Simulation summary

Calculations on SiC: 4H-SiC with 1 N added, and 1 C and 1 Si removed, in charge state −1, structure 847cdf with DFT (r2SCAN) yield a ΔE vs. initial structure of -2.87 eV.

Calculations on hexagonal Tb<sub>5</sub>Na<sub>3</sub>Cl<sub>18</sub> [P-6] with r2SCAN+rVV10 yield a V/N of 22.5 Å³ per atom.

Calculations on the (210) facet of cubic CuS [F-43m] with DFT (r2SCAN) yield an E<sub>surf</sub> of 0.59 J/m².

With DFT (r2SCAN), we obtain for Si impurity in the Ge(001) surface at Bi chemical potential Δμ = −0.05 eV a specific surface energy of 0.377 J/m², a clearing potential Δμ<sub>clear</sub> of -0.729 eV, an average surface stress of -0.345 N/m, a distance from a phase boundary of 0.68 eV and an energy change upon segregation ΔE<sub>seg</sub> of 0.0793 eV.

Calculations on trigonal Cd<sub>2</sub>Ag<sub>3</sub> [P-3m1] with the learned potential PET-MAD, at its own relaxed structure and not DFT's yield a mean atomic volume of the MLFF-optimized structure of 18.71 Å³ per atom, a formation energy ΔE<sub>f</sub> with structures relaxed and evaluated by a machine-learned interatomic potential of -0.016 eV per atom and an energy relative to competing phases from a machine-learning potential at its own optimized geometries of 46 meV atom⁻¹.

Calculations on Cs2AgRhCl6 [Fm-3m] with r2SCAN+rVV10 yield a V/N of 25.7 Å³ per atom.

Calculations on AlP (Cd knock-on, strain +1%) with PBEsol Born-Oppenheimer dynamics yield an E<sub>d</sub> of 6.35 eV.

With DFT (r2SCAN), we obtain for trigonal ZrMgTeO<sub>6</sub> [P321] a V/N of 11.6 Å³ per atom.

Calculations on rhombohedral Pb<sub>3</sub>I<sub>4</sub>Br<sub>2</sub> [R-3m] with r2SCAN+rVV10 yield a volumetric mass density of 5.93 g/cm^3, an E<sub>hull</sub> (compound itself excluded from the hull) of 15 meV atom⁻¹ and a cohesion energy of 2.81 eV per atom.

Calculations on CaNi2As2 [I4/mmm] with DFT-PBE yield a formation energy of -0.67 eV per atom.

With DFT (r2SCAN), we obtain for hexagonal RuHfGe [P-62m] a formation energy of -0.79 eV per atom.

When CaSnO3 (Pnma) is measured, the density is 5.572 g/cm³ (perovskite type, X-ray cell volume). Calculations on CaSnO3 [Pnma] with r2SCAN+rVV10 yield a volumetric mass density of 5.60 g/cm^3, an E<sub>hull</sub> (compound itself excluded from the hull) of -31 meV atom⁻¹ and a cohesion energy of 5.42 eV per atom.

Calculations on orthorhombic Al<sub>4</sub>CoTc [F222] with DFT (r2SCAN) yield a formation energy of -0.47 eV per atom.

Calculations on the TaC-gated stack (high-k: 1.8 nm HfO<sub>2</sub>, IL: 0.7 nm SiO<sub>2</sub>) with 3 N in the O plane with DFT-PBE yield a separation work of 6.47 J/m².

With r2SCAN, of the electrons alone, at long wavelengths, we obtain for trigonal TlAlS<sub>2</sub>O<sub>8</sub> [P-3] a refractive index n of 1.644 and a birefringence Δn of 0.019.

Calculations on monoclinic Hg<sub>3</sub>PbNa<sub>2</sub>Cl<sub>12</sub> [P2/m] with HSE06+D3 yield a V/N of 26.9 Å³ per atom.